Calculated properties

## CaMg2Sb2 in P-3m1, -1.5% biaxial strain in the (0001) plane
PBEsol+D3(BJ) results
computed bandgap: 0.81 eV